First-principles data

bcc Mo Σ5 (210)[001] symmetrical tilt grain boundary with Zn impurity, solute concentration at the boundary of 1 atom/0.89 nm²
functional: r²SCAN
remark: only its sign was checked against measurements
change in Griffith work of interfacial separation per solute atom (Rice-Wang, negative if embrittling), solute at the energetically preferred site on either fracture surface: -1.23 eV
ΔW_sep (solute at its lowest-energy fracture-surface site): -0.22 J m-2

atom of titanium in place of silicon at the coincidence boundary between the Si-terminated (111) face of CoSi2 and (0001)-oriented β-Si3N4, interfacial solute density of one atom per 0.49 nm², 4:1 surface cells in coincidence at 0°, Si3N4 side strained by -1.2% and -1.2%
functional: GGA-PBEsol
remark: the same calculation in r2SCAN missed its lab check; an idealized interface, with no sites tried inside the Si3N4; the fracture surfaces are metastable
effect of solute on work of separation, per solute atom, Rice-Wang (positive = cohesion-enhancing, negative = embrittling), CoSi2-side fracture surface carrying the solute: -0.09 eV

Ge segregated to the coincidence interface between Cu(111) and Ru(0001), one solute per 0.72 nm² of interface, lattice-matched at 13:12 surface cells with a 16.1° twist, mismatch strain of -2.7% and -2.7% taken up by Ru
functional: RPBE
remark: the same calculation in r2SCAN missed its lab check; an idealized interface, with no sites tried inside the Ru; the conductor would break within itself first
Rice-Wang change in work of separation per solute atom, solute on the Cu fracture surface (negative if embrittling): -0.19 eV

Co at the coincidence interface of Ru(0001) with Ta-terminated WC-type TaN(0001), one solute atom per 1.01 nm², matched at 16:13 surface cells, rotated by 13.9°, TaN strained by 2.2% and 2.2%
functional: r²SCAN
remark: this method missed its lab check; an idealized interface, with no sites tried inside the TaN; the host has moments that may be an artifact; the conductor would break within itself first
effect of solute on work of separation, per solute atom, Rice-Wang (positive = cohesion-enhancing, negative = embrittling), TaN-side fracture surface carrying the solute: -0.12 eV
segregation-induced change in W_sep per unit area (solute staying on the TaN fracture surface): -0.02 J m-2

Si at the Rh(111)/α-quartz SiO2(0001) coincidence interface with O-terminated SiO2, interfacial solute density of one atom per 0.81 nm², 13:4 surface cells in coincidence at 13.9°, SiO2 side strained by -1.5% and -1.5%
functional: GGA-PBEsol
remark: the same calculation in r2SCAN missed its lab check; an idealized interface, with no sites tried inside the SiO2; a lower, rearranged form isn't counted; the fracture surfaces are metastable; the bare oxygen-rich face may have a lower form
Rice-Wang change in work of separation per solute atom, solute on the Rh fracture surface (negative if embrittling): 0.00 eV

Cu at a Σ = 7 (0001) twist boundary in hcp Ru, solute concentration at the boundary of 1 atom/1.33 nm²
functional: r²SCAN
remark: only its sign was checked against measurements
change in Griffith work of interfacial separation per solute atom (Rice-Wang, negative if embrittling), solute at the energetically preferred site on either fracture surface: -0.29 eV
ΔW_sep (solute at its lowest-energy fracture-surface site): -0.03 J m-2

chlorine at the Σ3 (111)[1-10] symmetric tilt grain boundary in fcc copper, solute concentration at the boundary of 1 atom/0.66 nm²
functional: GGA-PBEsol
remark: only its sign in r2SCAN was checked against measurements
change in Griffith work of interfacial separation per solute atom (Rice-Wang, negative if embrittling), solute at the energetically preferred site on either fracture surface: -3.58 eV

silicon at the Σ3 (112)[1-10] symmetric tilt grain boundary in fcc iridium, solute concentration at the boundary of 1 atom/0.72 nm²
functional: RPBE
remark: only its sign in r2SCAN was checked against measurements
Rice-Wang change in work of separation per solute atom, solute left in its as-cleaved position (negative if embrittling): -0.48 eV

Co at the Cu(111)/bilayer graphene coincidence interface, one solute per 0.66 nm² of interface, 12:13 surface-cell match, rotation angle 16.1°, graphene under -1.5% and -1.5% in-plane strain
functional: r2SCAN+rVV10
remark: the same calculation in r2SCAN missed its lab check; an idealized interface, with no sites tried inside the graphene
segregation-induced change in the ideal work of separation per solute atom left on the graphene side (Rice-Wang, negative = embrittling): 3.60 eV
change in the work of separation per area (solute on the graphene fracture surface): 0.88 J/m²

Cl substituting for Al at the metastable form of the coincidence interface of Al-terminated θ-CuAl2(001) with Ta-terminated WC-type TaN(0001), interfacial solute density of one atom per 1.08 nm², 3:15 surface cells in coincidence at 15°, TaN side strained by 0.1% and -3.7%
functional: GGA-PBEsol
remark: the same calculation in r2SCAN missed its lab check; an idealized interface, with no sites tried inside the TaN; the clean interface may be only metastable; the fracture surfaces are metastable; the conductor would break within itself first
effect of solute on work of separation, per solute atom, Rice-Wang (positive = cohesion-enhancing, negative = embrittling), CuAl2-side fracture surface carrying the solute: -2.86 eV

interstitial N at the metastable form of the coincidence interface of C54 TiSi2(001) with N-terminated TiN(111), one solute per 1.38 nm² of interface, 7:19 surface-cell match, rotation angle 4.2°, TiN under -3.1% and -3.6% in-plane strain, a shortest, c longest
functional: r²SCAN
remark: this method missed its lab check; an idealized interface, with no sites tried inside the TiN; the clean interface may be only metastable; the fracture surfaces are metastable; the host has moments that may be an artifact; the conductor would break within itself first
effect of solute on work of separation, per solute atom, Rice-Wang (positive = cohesion-enhancing, negative = embrittling), TiSi2-side fracture surface carrying the solute: -2.57 eV
segregation-induced change in W_sep per unit area (solute staying on the TiSi2 fracture surface): -0.30 J m-2

bismuth at the coincidence-lattice interface of copper (111) with the tantalum-terminated (0001) face of WC-type TaN, interfacial solute density of one atom per 0.66 nm², 4:3 surface cells in coincidence at 30°, TaN side strained by -0.6% and -0.6%
functional: r²SCAN
remark: this method missed its lab check; an idealized interface, with no sites tried inside the TaN; the host has moments that may be an artifact; the conductor would break within itself first
Rice-Wang change in work of separation per solute atom, solute on the Cu fracture surface (negative if embrittling): -2.64 eV
ΔW_sep (solute on the Cu fracture surface): -0.64 J m-2

RuAl (CsCl prototype), Σ5 (210)[001] symmetric tilt GB, S on Al site, solute concentration at the boundary of 1 atom/1.19 nm²
functional: r²SCAN
remark: not checked against measurements; the host has moments that may be an artifact
change in Griffith work of interfacial separation per solute atom (Rice-Wang, negative if embrittling), solute at the energetically preferred site on either fracture surface: -0.87 eV
ΔW_sep (solute at its lowest-energy fracture-surface site): -0.12 J m-2
surface segregation energy from a substitutional site in bulk RuAl, solute at its most stable site on either fracture surface (negative if bound): -1.90 eV

S at the coincidence interface of Cu(001) with TiN(001), one solute atom per 0.83 nm², matched at 13:9 surface cells, rotated by 33.7°, TiN strained by 1.5% and 1.5%
functional: GGA-PBEsol
remark: the same calculation in r2SCAN missed its lab check; an idealized interface, with no sites tried inside the TiN
effect of solute on work of separation, per solute atom, Rice-Wang (positive = cohesion-enhancing, negative = embrittling), TiN-side fracture surface carrying the solute: 0.36 eV

S replacing Co at the Σ5 (310) symmetric tilt boundary about [001] in fluorite-structured CoSi2, solute concentration at the boundary of 1 atom/0.89 nm²
functional: GGA-PBEsol
remark: not checked against measurements; a lower, rearranged form isn't counted; the fracture surfaces are metastable
change in Griffith work of interfacial separation per solute atom (Rice-Wang, negative if embrittling), solute at the energetically preferred site on either fracture surface: -3.29 eV

S substituting for Si at the coincidence interface of tetragonal MoSi2(110) with Ru(0001), one solute per 1.24 nm² of interface, lattice-matched at 7:19 surface cells with a 4.2° twist, mismatch strain of 1.6% and 1.3% taken up by Ru
functional: r²SCAN
remark: this method missed its lab check; an idealized interface, with no sites tried inside the Ru; the conductor would break within itself first
Rice-Wang change in work of separation per solute atom, solute on the Ru fracture surface (negative if embrittling): -1.94 eV
ΔW_sep (solute on the Ru fracture surface): -0.25 J m-2

Cu at the Σ11 (113)[1-10] symmetric tilt grain boundary of fcc Al, solute concentration at the boundary of 1 atom/0.93 nm²
functional: RPBE
remark: only its sign in r2SCAN was checked against measurements
change in Griffith work of interfacial separation per solute atom (Rice-Wang, negative if embrittling), solute at the energetically preferred site on either fracture surface: -0.01 eV

hydrogen at the Σ3 (112)[1-10] symmetric tilt grain boundary in fcc rhodium, solute concentration at the boundary of 1 atom/0.71 nm²
functional: r²SCAN
remark: only its sign was checked against measurements
change in Griffith work of interfacial separation per solute atom (Rice-Wang, negative if embrittling), solute at the energetically preferred site on either fracture surface: -0.62 eV
ΔW_sep (solute at its lowest-energy fracture-surface site): -0.14 J m-2

magnesium substituting for copper at the Σ5 (310)[001] symmetric tilt grain boundary in θ-CuAl2, solute concentration at the boundary of 1 atom/0.91 nm²
functional: GGA-PBEsol
remark: not checked against measurements
change in Griffith work of interfacial separation per solute atom (Rice-Wang, negative if embrittling), solute at the energetically preferred site on either fracture surface: -1.68 eV

S substituting for Rh at the Σ3 (112)[1-10] symmetric tilt grain boundary in CsCl-type RhAl, one solute atom per 0.87 nm²
functional: GGA-PBEsol
remark: not checked against measurements
change in Griffith work of interfacial separation per solute atom (Rice-Wang, negative if embrittling), solute at the energetically preferred site on either fracture surface: -2.92 eV

Cl substituting for Al at the coincidence interface of NiAl(110) with bcc Ta(110), one solute per 0.70 nm² of interface, lattice-matched at 2:3 surface cells with a 0° twist, mismatch strain of 0.1% and 0.1% taken up by Ta
functional: r²SCAN
remark: this method missed its lab check; an idealized interface, with no sites tried inside the Ta; the conductor would break within itself first
Rice-Wang change in work of separation per solute atom, solute on the Ta fracture surface (negative if embrittling): -3.38 eV
ΔW_sep (solute on the Ta fracture surface): -0.78 J m-2

interstitial O solute at the [1-10] Σ11 (113) symmetric tilt grain boundary in C1 NiSi2, solute concentration at the boundary of 1 atom/0.72 nm²
functional: r²SCAN
remark: not checked against measurements
Rice-Wang change in work of separation per solute atom, solute left in its as-cleaved position (negative if embrittling): -0.47 eV
areal change in separation energy caused by the solute, with no solute rearrangement to other sites on the fracture surface: -0.10 J m-2
EFS^seg (interstitial site in bulk NiSi2, solute unmoved by the cleavage, negative = binding): -2.23 eV

interstitially dissolved O at the (110) twin boundary in NiSi of MnP type, solute concentration at the boundary of 1 atom/0.68 nm²
functional: GGA-PBEsol
remark: not checked against measurements; the fracture surfaces are metastable
change in Griffith work of interfacial separation per solute atom (Rice-Wang, negative if embrittling), solute at the energetically preferred site on either fracture surface: -2.15 eV

interstitial N at the (113) twin boundary in C54 TiSi2, one solute atom per 0.72 nm², with a the shortest axis and c the longest
functional: RPBE
remark: not checked against measurements; the fracture surfaces are metastable
Rice-Wang change in work of separation per solute atom, solute left in its as-cleaved position (negative if embrittling): 0.48 eV